Calculated properties

La2W3O12 [C2/c], Cu substituting for W (4-fold site), 1 in 6 / r²SCAN / net spin moment of the cell 1 μB / largest spin moment on one atom 0.628 μB
monoclinic BaPdO₃ [No. 12] / r²SCAN (remark: doubtful) / hole mass (harmonic mean over directions) 2.414 m_e
monoclinic In₃Au₂Sb₅ [No. 12] / r²SCAN / density of states within about 0.4 eV of the Fermi level 0.502 states/eV per atom
cubic NaBa₂O₆I [No. 225] / PBEsol+D3 / calculated smallest direct gap 2.571 eV
rhombohedral LuTlS₂ [No. 166], (112̄0) surface plane, thickness t = 3.9 Å / HSE / calculated smallest direct gap 3.334 eV
Sr12SiGe3O4 [Pm] / GGA-PBEsol / energy of formation -1.46 eV/atom
La2Ir3Ga [R-3m], neutral Ga vacancy, 24-atom cell, from the pure elements / GGA-PBEsol / defect formation energy 2.75 eV
tetragonal ordered Mg₀.₂₅Zn₀.₇₅Pd [No. 123] / HSE12 / bulk modulus 133 GPa
monoclinic AsSeCl [No. 11] / MACE-MPA-0+D3(BJ) (machine-learned potential) (remark: without LO-TO splitting) / top optical phonon 269 cm-1
K2AgCoH6 [P-3m1], neutral K interstitial, 30-atom cell, from the pure elements / HSE (remark: doubtful: it includes the strain energy of another functional's geometry) / defect formation energy 1.86 eV
NiAs-type ScTe, vanadium dopant on a Sc site, 1 of 24 replaced / r²SCAN / density of states within about 0.4 eV of the Fermi level 0.743 states/eV per atom / spin polarisation near the Fermi level 2.92 % / net spin moment of the cell 2.697 μB / largest spin moment on one atom 2.748 μB
orthorhombic NbPt₂ [No. 71] / r2SCAN+rVV10 / density of states within about 0.4 eV of the Fermi level 0.533 states/eV per atom
orthorhombic Pt₃Sn₂ [No. 63] / r²SCAN / lattice constant a 3.841 Å / lattice constant b 12.58 Å / lattice constant c 7.825 Å
hexagonal WRh₃ [No. 194] / r2SCAN+rVV10 / density of states within about 0.4 eV of the Fermi level 0.664 states/eV per atom
monoclinic CsNaCuP [No. 11], Si_P, 1 of 8 replaced / r²SCAN / lattice constant a 6.552 Å / lattice constant b 5.306 Å / lattice constant c 6.726 Å / mean distance from the doped site to its 2 nearest neighbours 2.274 Å / change in volume per atom 1.357 %
Ruddlesden–Popper Sr₃Ti₂O₇ [No. 139] / GGA-PBEsol / lattice constant a 3.886 Å / lattice constant c 20.21 Å; vs measured: a = 3.899, c = 20.308 Å (Ruddlesden-Popper n=2)
rhombohedral SrLaTeSe [No. 160], (112̄0) surface plane, thickness t = 8.8 Å / HSE (remark: doubtful: it includes the strain energy of another functional's geometry) / surface energy 0.72 J/m2
MnS₂, Fe_Mn in a sheet, 25% Fe doping / r2SCAN+rVV10 / net spin moment of the cell 10.91 μB / largest spin moment on one atom 3.024 μB
orthorhombic Pd₃As₂ [No. 72], (0 1 0) surface plane, thickness t = 5.1 Å / GGA-PBEsol / surface energy 0.80 J/m2
monoclinic Ag₂ZnSiO₄ [No. 7], Au_Zn, 1 of 4 replaced / SevenNet-l3i5 (machine-learned potential) / substitution energy 3.85 eV
monoclinic ordered Sn₀.₄Ge₀.₆Te [No. 8], (0 1 0) surface plane, thickness t = 6.4 Å / HSE / ionization energy 4.72 eV
monoclinic TaNiRh [No. 5] / r²SCAN (remark: doubtful) / density of states within about 0.4 eV of the Fermi level 0.538 states/eV per atom
anti-ThCr2Si2-type La₂BiO₂, Ga_Bi, 1 of 5 replaced / r²SCAN / lattice constant a 4.072 Å / lattice constant c 14.21 Å / mean distance from the doped site to its 20 nearest neighbours 3.915 Å / change in volume per atom -0.440 %
monoclinic RuPd₃Si₄ [No. 6] / PET-MAD-S 1.6 (machine-learned potential) / bulk modulus 157 GPa
rhombohedral CaAg₂Ga [No. 166], (101̄0) surface plane, thickness t = 5.2 Å / r²SCAN / surface energy 0.72 J/m2
rhombohedral Ti₆CSb [No. 148], Pb_Sb, 1 of 4 replaced / r²SCAN / substitution energy 1.17 eV
tetragonal TaCo₄Al₅ [No. 123] / PET-OMat-S (machine-learned potential) / bulk modulus 170 GPa
trigonal Cd₅ZnS₂Se₄ [No. 157], neutral S_Cd (next to 1 S and 3 Se), supercell size: 36 atoms, reference: pure elements / MACE-MPA-0 (machine-learned potential) / defect formation energy 2.79 eV
monoclinic ordered Ge₀.₆₈₇₅Si₀.₃₁₂₅ [No. 8], neutral V_Ge (site 8 of 11), 48-atom supercell / r2SCAN+rVV10 (remark: doubtful) / net spin moment of the cell 0.217 μB / largest spin moment on one atom 0.042 μB
tetragonal ordered LiBr₀.₅I₀.₅ [No. 122], (1 1 0) surface plane, thickness t = 10.7 Å / r²SCAN / surface energy 0.18 J/m2
CoGa2Al6 [P-62m] / PET-OMat-S (machine-learned potential) / elastic constant C44 29.70 GPa / Poisson's ratio (Hill average) 0.320 / longitudinal speed of sound in a polycrystal 5.535 km/s / transverse speed of sound in a polycrystal 2.848 km/s / elastic Debye temperature 376.6 K
orthorhombic RuSbP [No. 31] / GGA-PBEsol / volume 17.5 Å³/atom